First-principles data

crystal  symmetry  system  method  remark  result  measured
Ga4Al2SbAs5  P3m1  (11-21) surface  r²SCAN+rVV10  -  surface energy γ 0.78 J/m^2  -
Mn2Ga2Se5  No. 164  (0001) surface plane  r²SCAN+rVV10  -  IP 4.41 eV  -
IrPt3Sb4  P-3m1  -  DFT-r2SCAN  -  bulk modulus 145 GPa  -
RbBaTa2Nb3O9  No. 99  -  DFT-r2SCAN  -  G 128 GPa; Young modulus 318 GPa  -
Ba4Sr2C9  No. 12  -  DFT-r2SCAN  -  bulk modulus 55 GPa  -
CoHf3Te6  No. 148  -  DFT-r2SCAN  -  magnetic moment 0.00 μB/atom  -
La3CAs  No. 62  (101) surface plane  DFT-r2SCAN  -  work function φ 2.77 eV  -
K2Ag2PdTe3  No. 129  (001) surface plane  RPBE  on (001), next to K and Te  RPBE activation energy for O2 dissociation from the gas phase 0.48 eV; RPBE activation energy for O2* dissociation 0.94 eV; RPBE transition-state energy for O2 dissociation 0.48 eV; dissociative chemisorption energy of O2 with fragments on neighbouring sites at the RPBE level -1.15 eV  -
TaTe2  No. 2  -  r²SCAN+D4  -  ρ 8.59 g/cc; energy above the convex hull of competing phases 15 meV/atom; N(EF) 0.28 per eV per atom  TaTe2 (phase not stated): density 9.4 g/cm³ (monoclinic)
NiPtAl2  Fm-3m  (110) surface, no spin  r²SCAN+rVV10  -  work function φ 4.88 eV  -
Li18ScHf3Zr5N17  No. 1  -  DFT-r2SCAN  -  enthalpy of formation -1.28 eV atom⁻¹  -
YTaN2  No. 194  (0001) surface plane  DFT-r2SCAN  -  surface energy γ 2.55 J/m^2  -
Pd17Tl7  No. 123  -  DFT-r2SCAN  -  V/N 16.9 A^3/atom  -
Sr3LaAl8Th4O24  No. 155  -  r²SCAN+U  -  calculated VBM–CBM gap 0.00 eV  -
K3Mn2H2Cl5  No. 71  -  r²SCAN+rVV10  -  interband spacing to the next-higher band at the electron band edge 0.02 eV; closest approach in energy of the top valence band to the next lower band around the VBM 0.00 eV; smallest principal effective mass of holes 0.62 m₀; abs(Ev↑ − Ev↓) 0.00 eV; VB1–VB2 splitting at the VBM 0.04 eV  -
Ni9GeIr4Te25  No. 143  -  DFT-r2SCAN  -  ρ 8.01 g/cc; energy above the convex hull of competing phases 37 meV/atom; atomization energy per atom 3.59 eV atom⁻¹; N(EF) 0.47 per eV per atom  -
TlTbS2  No. 194  -  r²SCAN+rVV10  -  enthalpy of formation -1.73 eV atom⁻¹  -
Mg5Cr7O16  No. 35  -  DFT-r2SCAN  -  ρ 4.26 g/cc; atomization energy per atom 5.44 eV atom⁻¹; N(EF) 0.144 per eV per atom  -
VSb2I2  No. 164  (01-14) surface plane  r²SCAN+D3  -  surface energy γ 0.43 J/m^2  -
Hg2In8SnSe3S13  No. 160  point defect Ag_i  DFT-r2SCAN  may include the filling of a band  Ag–host binding energy for a single guest atom 0.17 eV  -
Fe2CoNi3  No. 123  -  DFT-r2SCAN  -  V/N 11.1 A^3/atom  -
TlBa2AlS4  No. 62  (011) surface plane  HSE06, as a correction to r²SCAN+rVV10  -  E_vac − EC (HSE06) 2.14 eV  -
Al24SnGe4TcO48  No. 3  -  DFT-r2SCAN  -  G 104 GPa; Young modulus 263 GPa  -
Mg3CuAu9Zn7  No. 47  -  DFT-r2SCAN  -  ρ 12.41 g/cc; energy above the convex hull of competing phases 12 meV/atom; atomization energy per atom 2.83 eV atom⁻¹; N(EF) 0.23 per eV per atom  -
Pd2CuB  No. 63  (130) surface plane, slab: large  DFT-r2SCAN  -  H2O adsorption energy (r2SCAN) -0.49 eV; NH3 adsorption energy (r2SCAN) -1.09 eV; r2SCAN adsorption energy difference (H2O minus NH3) 0.59 eV  -
WMo2Te6  No. 63  neutral point defect V_Mo  r²SCAN+rVV10  -  ΔM_tot per vacancy 2 μ_B  -
Ba2SiSe4  No. 62  -  derived from HSE06, and from the study of self-trapping (r²SCAN+rVV10, with the carrier's self-interaction removed), with any spin-orbit correction  -  calculated Eg (incl. any SOC shift) − STH level depth 1.68 eV  -
Sc2Ru3RhAl4  No. 123  -  DFT-r2SCAN  -  V/N 14.8 A^3/atom  -
TlIn2F7  No. 44  -  r²SCAN+rVV10  -  ρ 6.39 g/cc; energy above the convex hull of competing phases -6 meV/atom; atomization energy per atom 4.08 eV atom⁻¹  -
Sr21Eu2O24  No. 10  -  DFT-HSE06  -  calculated VBM–CBM gap 3.36 eV  -
Bi2Si3O9  P63/m  -  DFT-HSE06  -  calculated lowest direct bandgap 5.09 eV  -
CaTiF5  No. 15  -  r²SCAN+U+rVV10  -  ρ 2.93 g/cc; energy above the convex hull of competing phases 11 meV/atom  -